{"compound": "Ta(NH3)Cp(CO)2 adsorbed on N-terminated ε-TaN(10-11)", "method": "rev-vdW-DF2", "remark": "a bond is so stretched that an adsorbate may be little more than its pieces; a pose with a barely broken bond is lower; some starts fell apart, so it may be short-lived", "shortest bond from adsorbate Ta to surface N [Å]": 2.02, "shortest bond from adsorbate Ta to surface Ta [Å]": 3.06, "shortest bond from adsorbate C to surface Ta [Å]": 2.08, "shortest bond from adsorbate O to surface Ta [Å]": 2.14, "longest Ta-C bond length within the adsorbate [Å]": 2.48, "longest C-C bond length within the adsorbate [Å]": 1.43}